DFT results

Crystal  Symmetry  Method  Remark  Enthalpy of formation [eV atom⁻¹]
magnesium platinum gold antimonide (Mg₄PtAu₃Sb₄)  P-43m  r2SCAN  -  -0.6
SnB₂O₃Cl₂  P31m  LDA  doubtful: it includes the strain energy of another functional's geometry  -1.9
Ag-La-Pt compound AgLaPt  P4/nmm  r²SCAN+SOC  -  -0.8
H4SnNCl3  R3  r²SCAN+rVV10  -  -0.8
Ge₃Pb₃C₂  Cm  r²SCAN+SOC  -  0.7
ScGa3Al2  P-3m1  r2SCAN  -  -0.3
Ir-Cu-Zn-Al compound IrCuZnAl  I-4m2  HSE06  -  -0.5
Sn₇Se₅Te₂  R-3m  PET-MAD-S 1.6 (machine-learned potential)  -  -0.4
yttrium cobalt palladium carbide (Y₂CoPdC)  P4/mmm  SCAN+rVV10  -  -0.6
silver boride (Ag₂B)  Pnnm  optB88-vdW  doubtful: it includes the strain energy of another functional's geometry  0.8
TaNS  R-3m  vdW-DF-cx  doubtful: it includes the strain energy of another functional's geometry  -1.4
copper zirconium titanium nitride (Cu₃Zr₂TiN₆)  C2/m  r2SCAN  -  -0.6